{"compound": "Aurivillius-phase SrBi2Ta2O9", "space_group": "Cmc21", "system": "Ca on Bi's site, in the growth that favours it most, with chemical potentials relative to the elements of -5.63 eV for Ca and -1.58 eV for Bi", "method": "r2SCAN with HSE06 band edges", "remark": "not checked against measurements", "defect formation energy at the valence band maximum (q = +1) [eV]": 0.69, "defect formation energy at the valence band maximum (q = -1) [eV]": 2.42, "formation energy ΔEf with the Fermi level at the center of the bandgap [eV]": 0.54}
{"compound": "ordered In0.5Al0.5P", "space_group": "P-4m2", "system": "As substituting for In, in the growth that favours it most, with chemical potentials relative to the elements of -0.02 eV for As and -0.76 eV for In", "method": "r2SCAN with HSE06 band edges", "remark": "not checked against measurements", "defect formation energy at the valence band maximum (q = +2) [eV]": -0.09, "defect formation energy at the valence band maximum (q = +1) [eV]": 0.53, "defect formation energy at the valence band maximum (q = 0) [eV]": 1.59, "defect formation energy at the valence band maximum (q = -1) [eV]": 3.71, "defect formation energy at the valence band maximum (q = -2) [eV]": 5.91, "formation energy ΔEf with the Fermi level at the center of the bandgap [eV]": 1.59}
{"compound": "O4 Sn1 Zn2", "space_group": "P4122", "system": "Ba substituting for Sn, in the growth that favours it most, with chemical potentials relative to the elements of -5.59 eV for Ba and -3.41 eV for Sn", "method": "r2SCAN with HSE06 band edges", "remark": "not converged with the cell's size; not checked against measurements", "defect formation energy at the valence band maximum (q = +3) [eV]": 4.08, "defect formation energy at the valence band maximum (q = +1) [eV]": 5.16, "defect formation energy at the valence band maximum (q = -1) [eV]": 7.43, "defect formation energy at the valence band maximum (q = -2) [eV]": 9.38, "formation energy ΔEf with the Fermi level at the center of the bandgap [eV]": 5.79}
{"compound": "ZrSiO4", "space_group": "I41/amd", "system": "Zn on Si's site, in the growth that favours it most, with chemical potentials relative to the elements of -2.18 eV for Zn and -7.11 eV for Si", "method": "r2SCAN with HSE06 band edges", "remark": "not checked against measurements", "defect formation energy at the valence band maximum (q = -2) [eV]": 7.87, "formation energy ΔEf with the Fermi level at the center of the bandgap [eV]": 1.42}
{"compound": "cubic SrTiO3", "space_group": "Pm-3m", "system": "Ir substituting for Ti, in the growth that favours it most, with chemical potentials relative to the elements of -0.79 eV for Ir and -8.76 eV for Ti", "method": "r2SCAN with HSE06 band edges", "remark": "not checked against measurements", "defect formation energy at the valence band maximum (q = +2) [eV]": -3.40, "defect formation energy at the valence band maximum (q = +1) [eV]": -1.78, "defect formation energy at the valence band maximum (q = 0) [eV]": 0.01, "defect formation energy at the valence band maximum (q = -1) [eV]": 1.90, "formation energy ΔEf with the Fermi level at the center of the bandgap [eV]": -0.11}
{"compound": "tetragonal BaTiO3", "system": "Er substituting for Ti, with chemical potentials relative to the elements of 0 eV for Er and 0 eV for Ti", "method": "r2SCAN with HSE06 band edges", "remark": "the perfect host is probably unstable at 0 K; the guest's 4f shell is frozen; not checked against measurements", "defect formation energy at the valence band maximum (q = +1) [eV]": 2.17, "defect formation energy at the valence band maximum (q = -1) [eV]": 2.66, "formation energy ΔEf with the Fermi level at the center of the bandgap [eV]": 1.01}
{"compound": "2H-WS2", "space_group": "P63/mmc", "system": "Zr substituting for W, with the pure elements as reservoirs", "method": "HSE06", "remark": "a hybrid suits this metal reservoir poorly; not checked against measurements", "defect formation energy at the valence band maximum (q = -2) [eV]": 0.10}
{"compound": "C1 N4 Si2", "space_group": "Aea2", "system": "Al substituting for C, with chemical potentials relative to the elements of -3.26 eV for Al and 0 eV for C", "method": "r2SCAN with HSE06 band edges", "remark": "the host itself is unstable; the chemical potentials are unsure; not converged with the cell's size; an unsure finite-size correction; not checked against measurements", "defect formation energy at the valence band maximum (q = -3) [eV]": 16.96}
{"compound": "3R-MoS2", "system": "Pd in an interstitial position, in the growth that favours it most, with chemical potentials relative to the elements of -0.01 eV for Pd", "method": "r2SCAN+rVV10 with HSE06 band edges", "remark": "a lower state may be missing; the defect may not keep this charge in a larger cell; not checked against measurements", "defect formation energy at the valence band maximum (q = +2) [eV]": 1.92}
{"compound": "Al7BN8", "space_group": "Cm", "system": "Ni on B's site, an ordered alloy, in the growth that favours it most, with chemical potentials relative to the elements of 0 eV for Ni and -1.72 eV for B", "method": "r2SCAN with HSE06 band edges", "remark": "the host itself is unstable; the chemical potentials are unsure; not converged with the cell's size; the defect may not keep this charge in a larger cell; not checked against measurements", "defect formation energy at the valence band maximum (q = +2) [eV]": 0.40}
{"compound": "ferroelectric LiNbO3", "space_group": "R3c", "system": "Br on O's site, in the growth that favours it most, with chemical potentials relative to the elements of -1.47 eV for Br and -3.56 eV for O", "method": "r2SCAN with HSE06 band edges", "remark": "an unsure finite-size correction; not checked against measurements", "defect formation energy at the valence band maximum (q = +7) [eV]": -9.90, "defect formation energy at the valence band maximum (q = +6) [eV]": -8.71, "defect formation energy at the valence band maximum (q = +5) [eV]": -7.72}
{"compound": "cubic BN", "system": "Ag substituting for B, in the growth that favours it most, with chemical potentials relative to the elements of 0 eV for Ag and -1.6 eV for B", "method": "r2SCAN with HSE06 band edges", "remark": "not converged with the cell's size; not checked against measurements", "defect formation energy at the valence band maximum (q = -2) [eV]": 18.89}
{"compound": "ordered Ga0.5Al0.5Sb", "space_group": "P-4m2", "system": "Si substituting for Sb, an ordered alloy, in the growth that favours it most, with chemical potentials relative to the elements of 0 eV for Si and -0.41 eV for Sb", "method": "r2SCAN+rVV10 with HSE06 band edges", "remark": "not checked against measurements", "defect formation energy at the valence band maximum (q = -1) [eV]": 0.93, "formation energy ΔEf with the Fermi level at the center of the bandgap [eV]": 0.38}
{"compound": "monoclinic As2Se3", "system": "Cr in an interstitial position, in the growth that favours it most, with chemical potentials relative to the elements of -1.8 eV for Cr", "method": "r2SCAN+rVV10 with HSE06 band edges", "remark": "a lower state may be missing; the defect may not keep this charge in a larger cell; an unsure finite-size correction; not checked against measurements", "defect formation energy at the valence band maximum (q = +4) [eV]": 0.73}
{"compound": "Al2SbAs", "space_group": "P-4m2", "system": "F on Sb's site, an ordered alloy, in the growth that favours it most, with chemical potentials relative to the elements of -5.22 eV for F and -0.48 eV for Sb", "method": "r2SCAN+rVV10 with HSE06 band edges", "remark": "the defect may not keep this charge in a larger cell; not checked against measurements", "defect formation energy at the valence band maximum (q = -1) [eV]": 3.86}
{"compound": "orthorhombic Sb2Se3", "system": "Ca substituting for Sb, on the 4c site with 6 Se neighbours at a mean 2.95 Å, in the growth that favours it most, with chemical potentials relative to the elements of -4.64 eV for Ca and -0.71 eV for Sb", "method": "r2SCAN+rVV10 with HSE06 band edges", "remark": "not checked against measurements", "defect formation energy at the valence band maximum (q = +1) [eV]": 0.30, "defect formation energy at the valence band maximum (q = 0) [eV]": 0.93, "defect formation energy at the valence band maximum (q = -1) [eV]": 0.93, "formation energy ΔEf with the Fermi level at the center of the bandgap [eV]": 0.23}
{"compound": "greenockite (CdS)", "system": "vanadium substituting for Cd, in the growth that favours it most, with chemical potentials relative to the elements of -1.59 eV for V and -0.47 eV for Cd", "method": "r2SCAN+rVV10 with HSE06 band edges", "remark": "the defect may not keep this charge in a larger cell; an unsure finite-size correction; not checked against measurements", "defect formation energy at the valence band maximum (q = +3) [eV]": -0.54}
{"compound": "ordered ZnSe0.25S0.75", "space_group": "P-43m", "system": "Cl in an interstitial position, an ordered alloy, in the growth that favours it most, with chemical potentials relative to the elements of -1.22 eV for Cl", "method": "r2SCAN with HSE06 band edges", "remark": "a lower state may be missing; the guest may have taken a host atom's site; not checked against measurements", "defect formation energy at the valence band maximum (q = +1) [eV]": 1.82}
{"compound": "cubic Sc2O3", "space_group": "Ia-3", "system": "Pd on Sc's site, on the 8a site with 6 O neighbours at a mean 2.12 Å, with the pure elements as reservoirs", "method": "HSE06", "remark": "a hybrid suits this metal reservoir poorly; not checked against measurements", "defect formation energy at the valence band maximum (q = -3) [eV]": 20.40}
{"compound": "α-As2Te3", "space_group": "C2/m", "system": "interstitial Ag, in the growth that favours it most, with chemical potentials relative to the elements of -0.12 eV for Ag", "method": "r2SCAN+rVV10 with HSE06 band edges", "remark": "a lower state may be missing; the defect may not keep this charge in a larger cell; not checked against measurements", "defect formation energy at the valence band maximum (q = +2) [eV]": 0.55}
{"compound": "ordered Ga0.25Al0.75P", "space_group": "P-43m", "system": "Ar in an interstitial position, an ordered alloy, in the growth that favours it most, with chemical potentials relative to the elements of 0 eV for Ar", "method": "r2SCAN with HSE06 band edges", "remark": "a lower state may be missing; not checked against measurements", "defect formation energy at the valence band maximum (q = +2) [eV]": 4.06, "defect formation energy at the valence band maximum (q = +1) [eV]": 5.04, "defect formation energy at the valence band maximum (q = 0) [eV]": 5.59, "formation energy ΔEf with the Fermi level at the center of the bandgap [eV]": 5.59}
{"compound": "hafnon (HfSiO4)", "system": "Nb substituting for Si, in the growth that favours it most, with chemical potentials relative to the elements of -1.35 eV for Nb and -2.27 eV for Si", "method": "r2SCAN with HSE06 band edges", "remark": "not converged with the cell's size; not checked against measurements", "defect formation energy at the valence band maximum (q = +1) [eV]": -2.02, "defect formation energy at the valence band maximum (q = 0) [eV]": 2.82, "defect formation energy at the valence band maximum (q = -1) [eV]": 8.57, "defect formation energy at the valence band maximum (q = -2) [eV]": 15.21, "defect formation energy at the valence band maximum (q = -3) [eV]": 21.61, "formation energy ΔEf with the Fermi level at the center of the bandgap [eV]": 1.60}
{"compound": "ordered In0.25Al0.75P", "space_group": "P-43m", "system": "Mo substituting for Al, an ordered alloy, in the growth that favours it most, with chemical potentials relative to the elements of -0.66 eV for Mo and -0.74 eV for Al", "method": "r2SCAN with HSE06 band edges", "remark": "not checked against measurements", "defect formation energy at the valence band maximum (q = +2) [eV]": 1.39, "defect formation energy at the valence band maximum (q = +1) [eV]": 1.49, "defect formation energy at the valence band maximum (q = 0) [eV]": 2.87, "defect formation energy at the valence band maximum (q = -1) [eV]": 5.01, "defect formation energy at the valence band maximum (q = -2) [eV]": 7.84, "formation energy ΔEf with the Fermi level at the center of the bandgap [eV]": 2.69}
{"compound": "rhombohedral LaAlO3", "space_group": "R-3c", "system": "Gd substituting for Al, in the growth that favours it most, with chemical potentials relative to the elements of -0.93 eV for Gd and -0.43 eV for Al", "method": "r2SCAN with HSE06 band edges", "remark": "not converged with the cell's size; the guest's 4f shell is frozen; not checked against measurements", "defect formation energy at the valence band maximum (q = 0) [eV]": 3.48, "formation energy ΔEf with the Fermi level at the center of the bandgap [eV]": 3.48}